Q: What does SevenNet-l3i5 (machine-learned potential) give for ordered GaP0.25As0.25Sb0.5 (space group R3m)?
A: The elastic stiffness c44 is 23.67 GPa, the ν (Hill average) is 0.289, the hardness (Vickers, empirical estimate) is 3.877 GPa, the longitudinal sound velocity vl (polycrystalline) is 4.123 km s⁻¹, the shear sound speed (polycrystalline) is 2.247 km s⁻¹ and the ΘD (elastic) is 253.0 K.

Q: What does MACE-MPA-0 (machine-learned potential) give for CuPtTa (space group P-6m2)?
A: The elastic stiffness c44 is 41.26 GPa, the ν (Hill average) is 0.358, the longitudinal sound velocity vl (polycrystalline) is 4.564 km s⁻¹, the shear sound speed (polycrystalline) is 2.148 km s⁻¹ and the ΘD (elastic) is 291.1 K.

Q: What does DFT (LDA) give for Bi4SnSe7 (space group P-3m1)?
A: The elastic stiffness c44 is 38.05 GPa and the ν (Hill average) is 0.256.

Q: What does PET-OMat-S+D3(BJ) (machine-learned potential) give for GaPSiS (space group P3m1)?
A: The elastic stiffness c44 is 16.96 GPa and the ν (Hill average) is 0.204.

Q: What does AM05 give for SrBa2NSb (space group P4/mmm)?
A: The elastic stiffness c44 is 33.71 GPa, the ν (Hill average) is 0.211, the longitudinal sound velocity vl (polycrystalline) is 3.895 km s⁻¹, the shear sound speed (polycrystalline) is 2.357 km s⁻¹ and the ΘD (elastic) is 247.2 K.

Q: What does SevenNet-l3i5 (machine-learned potential) give for Ni2AuIn (space group P4/mmm)?
A: The elastic stiffness c44 is 49.09 GPa, the ν (Hill average) is 0.376, the longitudinal sound velocity vl (polycrystalline) is 3.962 km s⁻¹, the shear sound speed (polycrystalline) is 1.768 km s⁻¹ and the ΘD (elastic) is 240.3 K.

Q: What does SevenNet-0 (machine-learned potential) give for ZrSrP2O8 (space group P-3m1)?
A: The elastic stiffness c44 is 36.42 GPa, the ν (Hill average) is 0.275, the longitudinal sound velocity vl (polycrystalline) is 5.722 km s⁻¹, the shear sound speed (polycrystalline) is 3.187 km s⁻¹ and the ΘD (elastic) is 431.8 K.

Task: estimate the SevenNet-l3i5 (machine-learned potential) result for Pt2TiLaGe2 (space group P-3m1).
Answer: elastic stiffness c44 19.94 GPa, ν (Hill average) 0.400, longitudinal sound velocity vl (polycrystalline) 3.816 km s⁻¹, shear sound speed (polycrystalline) 1.559 km s⁻¹ and ΘD (elastic) 195.2 K

Task: estimate the MACE-MPA-0 (machine-learned potential) result for IrRuGe2 (space group P4/mmm).
Answer: elastic stiffness c44 40.65 GPa, ν (Hill average) 0.414, longitudinal sound velocity vl (polycrystalline) 4.830 km s⁻¹, shear sound speed (polycrystalline) 1.851 km s⁻¹ and ΘD (elastic) 258.0 K

Q: What does SevenNet-0 (machine-learned potential) give for CdBaCO3F2 (space group P63/m)?
A: The elastic stiffness c44 is 15.90 GPa, the ν (Hill average) is 0.315, the longitudinal sound velocity vl (polycrystalline) is 3.800 km s⁻¹, the shear sound speed (polycrystalline) is 1.975 km s⁻¹ and the ΘD (elastic) is 272.4 K.

Task: estimate the Stillinger-Weber (force field) result for Hg6SSe4Te (space group P3m1).
Answer: elastic stiffness c44 16.67 GPa, ν (Hill average) 0.344, longitudinal sound velocity vl (polycrystalline) 3.025 km s⁻¹, shear sound speed (polycrystalline) 1.473 km s⁻¹ and ΘD (elastic) 161.4 K

Task: estimate the DFT-HSE06 result for L21 SnCo2Fe.
Answer: elastic stiffness c44 106.1 GPa, highest spin moment of any atom 3.361 μ_B, ν (Hill average) 0.268, longitudinal sound velocity vl (polycrystalline) 5.443 km s⁻¹, shear sound speed (polycrystalline) 3.063 km s⁻¹ and ΘD (elastic) 427.2 K

Task: estimate the DFT-PBEsol result for PrSeF (space group P4/nmm).
Answer: elastic stiffness c44 47.89 GPa, highest spin moment of any atom 1.951 μ_B, ν (Hill average) 0.284, longitudinal sound velocity vl (polycrystalline) 4.575 km s⁻¹, shear sound speed (polycrystalline) 2.510 km s⁻¹ and ΘD (elastic) 313.1 K

Task: estimate the MACE-MPA-0 (machine-learned potential) result for W2Ta2CN3 (space group P3m1).
Answer: elastic stiffness c44 84.78 GPa, ν (Hill average) 0.341, longitudinal sound velocity vl (polycrystalline) 5.782 km s⁻¹, shear sound speed (polycrystalline) 2.838 km s⁻¹ and ΘD (elastic) 432.8 K

Task: estimate the SevenNet-l3i5 (machine-learned potential) result for TaAl2Cu (space group P4/mmm).
Answer: elastic stiffness c44 53.40 GPa, ν (Hill average) 0.348, longitudinal sound velocity vl (polycrystalline) 5.081 km s⁻¹, shear sound speed (polycrystalline) 2.455 km s⁻¹ and ΘD (elastic) 334.2 K

Task: estimate the PET-OMAD-S (machine-learned potential) result for SrCd2O3 (space group P-3m1).
Answer: elastic stiffness c44 39.49 GPa, ν (Hill average) 0.342, longitudinal sound velocity vl (polycrystalline) 4.894 km s⁻¹, shear sound speed (polycrystalline) 2.401 km s⁻¹ and ΘD (elastic) 332.7 K

Q: What does DFT-PBEsol give for ordered In0.25Ga0.75Sb (space group R3m)?
A: The elastic stiffness c44 is 24.12 GPa, the ν (Hill average) is 0.270, the hardness (Vickers, empirical estimate) is 3.970 GPa, the longitudinal sound velocity vl (polycrystalline) is 3.861 km s⁻¹, the shear sound speed (polycrystalline) is 2.166 km s⁻¹ and the ΘD (elastic) is 230.9 K.

Task: estimate the PET-OMAD-S (machine-learned potential) result for AgBa2 (space group R-3m).
Answer: elastic stiffness c44 10.01 GPa, ν (Hill average) 0.258, longitudinal sound velocity vl (polycrystalline) 1.990 km s⁻¹, shear sound speed (polycrystalline) 1.137 km s⁻¹ and ΘD (elastic) 103.3 K

Q: What does MACE-MPA-0 (machine-learned potential) give for La3In2Ge (space group P-3m1)?
A: The elastic stiffness c44 is 14.19 GPa, the ν (Hill average) is 0.378, the longitudinal sound velocity vl (polycrystalline) is 3.228 km s⁻¹, the shear sound speed (polycrystalline) is 1.431 km s⁻¹ and the ΘD (elastic) is 156.1 K.

Task: estimate the MACE-MPA-0 (machine-learned potential) result for Ag2PtHf (space group I4/mmm).
Answer: elastic stiffness c44 60.32 GPa, ν (Hill average) 0.348, longitudinal sound velocity vl (polycrystalline) 3.980 km s⁻¹, shear sound speed (polycrystalline) 1.921 km s⁻¹ and ΘD (elastic) 248.0 K

Task: estimate the BLYP result for Zn2Pt2LaBa (space group P-3m1).
Answer: elastic stiffness c44 21.41 GPa, ν (Hill average) 0.372, longitudinal sound velocity vl (polycrystalline) 3.118 km s⁻¹, shear sound speed (polycrystalline) 1.408 km s⁻¹ and ΘD (elastic) 159.4 K

Q: What does SevenNet-l3i5+D3(BJ) (machine-learned potential) give for YCd2NbO6 (space group R3)?
A: The elastic stiffness c44 is 54.35 GPa, the ν (Hill average) is 0.339, the longitudinal sound velocity vl (polycrystalline) is 5.872 km s⁻¹, the shear sound speed (polycrystalline) is 2.899 km s⁻¹ and the ΘD (elastic) is 407.1 K.

Task: estimate the PET-MAD-S 1.6 (machine-learned potential) result for ordered CuGe0.5Si0.5As2 (space group I-42m).
Answer: elastic stiffness c44 52.95 GPa, ν (Hill average) 0.309, longitudinal sound velocity vl (polycrystalline) 4.778 km s⁻¹, shear sound speed (polycrystalline) 2.510 km s⁻¹ and ΘD (elastic) 304.2 K

Q: What does MACE-MPA-0 (machine-learned potential) give for AlRh2B2 (space group I4/mmm)?
A: The elastic stiffness c44 is 68.32 GPa, the ν (Hill average) is 0.361, the longitudinal sound velocity vl (polycrystalline) is 6.450 km s⁻¹, the shear sound speed (polycrystalline) is 3.005 km s⁻¹ and the ΘD (elastic) is 453.4 K.